Computed values

Within HSE06, YbMnF7 (P21, monoclinic) is found to have a largest sphere-integrated Mn moment magnitude of 2.50 μ_B and a largest sphere-integrated Yb moment magnitude of 0.99 μ_B.

Na3Mg2FeO6 (C2/m, monoclinic) was studied in HSE06, where its largest sphere-integrated Fe moment magnitude equals 2.90 μ_B.

Within HSE06, NiAsS (P21/c, monoclinic) is found to have a largest sphere-integrated Ni moment magnitude of 0.94 μ_B.

PbNi2ScO6 (R3, rhombohedral) was studied in HSE06, where its largest sphere-integrated Ni moment magnitude equals 1.47 μ_B.

Within HSE06, Ba2NbWO6 (Fm-3m, cubic) is found to have a largest sphere-integrated W moment magnitude of 1.22 μ_B.

Within HSE06, CoSe2 (C2/m) is found to have a largest sphere-integrated Co moment magnitude of 0.94 μ_B and a largest sphere-integrated Se moment magnitude of 0.15 μ_B.

Ac3Al2VO9 (P-3m1, trigonal) was studied in HSE06, where its largest sphere-integrated V moment magnitude equals 1.51 μ_B.

Within HSE06, CsNaHgF6 (P312, trigonal) is found to have a largest sphere-integrated Hg moment magnitude of 0.60 μ_B and a largest sphere-integrated F moment magnitude of 0.24 μ_B.

NiSb(PO4)2 (P21/m) was studied in HSE06, where its largest sphere-integrated Ni moment magnitude equals 1.73 μ_B, its largest sphere-integrated Sb moment magnitude equals 0.14 μ_B and its largest sphere-integrated O moment magnitude equals 0.11 μ_B.

K3Mo(PO4)2 (P-3m1, trigonal) was studied in HSE06, where its largest sphere-integrated Mo moment magnitude equals 1.76 μ_B.

Sr8CaCu4Re3O24 (Pm-3m) was studied in HSE06, where its largest sphere-integrated Cu moment magnitude equals 0.99 μ_B.

Sr2N2Br (C2/c) was studied in HSE06, where its largest sphere-integrated N moment magnitude equals 0.14 μ_B.

VAsO2Br (P21/m, monoclinic) was studied in HSE06, where its largest sphere-integrated V moment magnitude equals 2.30 μ_B.

Within HSE06, Co2Fe3W(PO4)6 (R3, rhombohedral) is found to have a largest sphere-integrated Fe moment magnitude of 4.06 μ_B, a largest sphere-integrated Co moment magnitude of 2.69 μ_B and a largest sphere-integrated W moment magnitude of 0.43 μ_B.

Within HSE06, Na2MnGaF7 (P3121, trigonal) is found to have a largest sphere-integrated Mn moment magnitude of 4.24 μ_B.

Within HSE06, NiIrO4 (I41md, tetragonal) is found to have a largest sphere-integrated Ni moment magnitude of 1.31 μ_B, a largest sphere-integrated Ir moment magnitude of 0.17 μ_B and a largest sphere-integrated O moment magnitude of 0.14 μ_B.